crystal & symmetry & system & functional & remark & result \\
\hline
CaAu & Cmcm & axes a < c < b & PBEsol + Boltzmann transport with electron-phonon scattering & the same calculation in r2SCAN missed its lab check on Hall coefficients for a constant mean free path & ordinary Hall coefficient R$_0$ at 295 K in a weak field parallel to a (negative for electron-like carriers) -0.781 ×10⁻¹⁰ m³/C; low-field Hall coefficient R$_0$ for H ∥ b at T = 295 K 0.372 ×10⁻¹⁰ m³/C; ordinary weak-field Hall coefficient at 295 K with the field along the c axis (negative for electron-like carriers) 0.243 ×10⁻¹⁰ m³/C; directionally averaged low-field Hall coefficient R$_0$ at T = 295 K -0.055 ×10⁻¹⁰ m³/C \\
Al$_{0.67}$Sc$_{0.33}$N (wurtzite), Ga content 16.7% of cation sites & - & (0001) film at -3% biaxial strain, one quasi-random Al24Sc16Ga8N48 cell, lowest unconstrained path found for polarization reversal in 48 formula units & HSE06 on r2SCAN+rVV10 geometries & - & calculated VBM–CBM gap (at the transition state) 4.33 eV \\
short-circuited capacitor of tetragonal P4mm PbTiO$_3$(001) with Co-terminated CoAl(001) electrodes & - & 17 cation planes thick, ending in TiO2, CsCl-type CoAl strained to fit the film, abrupt single-domain model & PBEsol on r2SCAN+rVV10 geometries & not checked against measurements; carriers spilled into the film in r2SCAN+rVV10, so barriers and fields reflect a pinned band edge, not the interface & E$_z$ in the film (+z along the out-of-plane polarization) -3.1 MV/cm \\
fluorinated (0001)-oriented alpha-phase Al$_2$O$_3$, fluorine areal density 15.3×10¹⁴ cm⁻² & - & reaction Al* + F* + H2(g) → AlH* + HF(g) at a top Al atom (originally bonded to 3 O and 3 F), 1.37 nm² cell & rev-vdW-DF2//r2SCAN+rVV10 & not checked against measurements & ligand uptake energy (negative = exothermic) 1.99 eV \\